a-InGaZnO₄, In atom (with a share of the trapped electrons; neighbours O at 2.11, 2.12, 2.26 and 2.41 Å; nearest metal Ga at 2.64 Å; 4.52 Å from the defect) at interstitial H (charge -1; as a hydroxyl; nearest metals Ga at 2.4 Å, Zn at 2.6 Å, In at 2.8 Å, Ga at 3.1 Å and Zn at 3.3 Å)
functional: HSE06 ΔSCF on r2SCAN geometries
remark: not checked against measurements; a learned potential made the glass; metals trap two of the electrons, and in HSE06 such forms are almost never as stable as charge +1; includes a lasting rearrangement of the glass; without the cell's charged background, about 0.2 eV higher per unit of positive charge
core-level In 3d binding-energy shift (relative to its element's mean in the defect-free film): -0.35 eV